revPBE run on Ta (Im-3m), at 1.5 GPa finished: average DOS within approximately ±0.2 eV of the Fermi level = 1.290 states/eV per atom, mean Fermi speed = 6.161 10⁵ m/s, Drude plasma energy ħω_p averaged over directions = 9.118 eV, (ρλ)_avg over directions = 4.117 10⁻¹⁶ Ω m²; vs observed: Ta (Im-3m) at ambient pressure: plasma energy = 6.2 eV
DFT-r2SCAN run on InCu2Sn (P-6m2) finished: average DOS within approximately ±0.2 eV of the Fermi level = 0.319 states/eV per atom, mean Fermi speed = 11.22 10⁵ m/s
optB88-vdW run on rhombohedral Hf2CO (#166) finished: average DOS within approximately ±0.2 eV of the Fermi level = 0.270 states/eV per atom, mean Fermi speed = 6.939 10⁵ m/s
DFT-PBEsol run on B2 RuSi, uniaxially strained by -0.75% along [110] (remark: doubtful) finished: average DOS within approximately ±0.2 eV of the Fermi level = 0.123 states/eV per atom
DFT-PBEsol run on tetragonal W2Ta (#139) finished: average DOS within approximately ±0.2 eV of the Fermi level = 0.383 states/eV per atom, mean Fermi speed = 8.227 10⁵ m/s, Drude plasma energy ħω_p averaged over directions = 6.911 eV, unscreened plasma energy in the basal plane = 7.104 eV, Drude plasma energy ħω_p along the c axis = 6.508 eV, (ρλ)_avg over directions = 9.635 10⁻¹⁶ Ω m²
DFT-r2SCAN run on Nb2VN3 (P-6m2) finished: average DOS within approximately ±0.2 eV of the Fermi level = 0.107 states/eV per atom
DFT-PBE run on hexagonal NbP (#187) finished: average DOS within approximately ±0.2 eV of the Fermi level = 0.254 states/eV per atom, mean Fermi speed = 3.158 10⁵ m/s
DFT-PBEsol run on hexagonal Ru2MoNi (#187) finished: average DOS within approximately ±0.2 eV of the Fermi level = 1.314 states/eV per atom, mean Fermi speed = 3.089 10⁵ m/s, Voigt–Reuss–Hill shear modulus = 119.9 GPa, modulus of elasticity (Hill average) = 315.5 GPa, c11 = 442.2 GPa, c12 = 211.1 GPa
DFT-r2SCAN run on TiTaC (R3m) finished: average DOS within approximately ±0.2 eV of the Fermi level = 0.644 states/eV per atom, mean Fermi speed = 3.796 10⁵ m/s, Drude plasma energy ħω_p averaged over directions = 4.649 eV, unscreened plasma energy in the basal plane = 4.325 eV, Drude plasma energy ħω_p along the c axis = 5.236 eV, (ρλ)_avg over directions = 10.01 10⁻¹⁶ Ω m²
DFT-PBEsol run on tetragonal Zr2Ag (#139), -0.75% (001) biaxial strain finished: average DOS within approximately ±0.2 eV of the Fermi level = 0.668 states/eV per atom, mean Fermi speed = 4.075 10⁵ m/s, Drude plasma energy ħω_p averaged over directions = 4.256 eV, unscreened plasma energy in the basal plane = 4.080 eV, Drude plasma energy ħω_p along the c axis = 4.588 eV, (ρλ)_avg over directions = 13.41 10⁻¹⁶ Ω m²
WC run on hexagonal ScP2 (#191) finished: average DOS within approximately ±0.2 eV of the Fermi level = 0.481 states/eV per atom, mean Fermi speed = 8.096 10⁵ m/s
DFT-PBE run on hexagonal TiMo2CN2 (#187) finished: average DOS within approximately ±0.2 eV of the Fermi level = 0.362 states/eV per atom
DFT-PBEsol run on D022 NbAl3 finished: average DOS within approximately ±0.2 eV of the Fermi level = 0.133 states/eV per atom, Voigt–Reuss–Hill shear modulus = 110.8 GPa, modulus of elasticity (Hill average) = 260.5 GPa, c11 = 258.4 GPa, c12 = 101.2 GPa, c13 = 50.43 GPa
AM05 run on fluorite-type TiH2, (001)-plane biaxial strain: +2%, cell clamped out of plane finished: average DOS within approximately ±0.2 eV of the Fermi level = 0.577 states/eV per atom, mean Fermi speed = 1.906 10⁵ m/s, Drude plasma energy ħω_p averaged over directions = 2.797 eV, unscreened plasma energy in the basal plane = 2.836 eV, Drude plasma energy ħω_p along the c axis = 2.717 eV, (ρλ)_avg over directions = 12.00 10⁻¹⁶ Ω m²
LDA+SOC run on β-Sn (I41/amd), at 3 GPa finished: average DOS within approximately ±0.2 eV of the Fermi level = 0.439 states/eV per atom, mean Fermi speed = 12.91 10⁵ m/s
DFT-PBEsol run on cubic LuLi (#221), lattice fixed to that of LuAu finished: average DOS within approximately ±0.2 eV of the Fermi level = 1.014 states/eV per atom, mean Fermi speed = 3.197 10⁵ m/s, Voigt–Reuss–Hill shear modulus = 25.11 GPa, modulus of elasticity (Hill average) = 63.83 GPa, c11 = 65.09 GPa, c12 = 37.10 GPa